HSE06 on r2SCAN+rVV10 geometries predicts that a vacuum-separated ZrO<sub>2</sub> (110) slab containing 8 cation planes and constructed from the non-centrosymmetric orthorhombic structure (space group Pca2_1) (polar axis: c, substitution: 3 O → 2 N, substitutions per face per cell: 1, cell area: 37 Å²) (remark: not checked against measurements; the k-mesh can miss a band edge) has an electron affinity referenced to the mean vacuum level of the two surfaces of 1.11 eV.
r2SCAN+rVV10 predicts that a free-standing (112) film of 8 cation layers cut from tetragonal (P42/nmc) HfO2 (indexed on a 3.6 × 3.6 × 5.2 Å cell, with 1 H2O taken up on each face per 36 Å² cell) (remark: not checked against measurements; it may have no barrier to the lower form; sensitive to the arrangement of H; only metastable; the k-mesh can miss a band edge) has an electron affinity from the bulk CBM, averaged over both surfaces of 2.66 eV.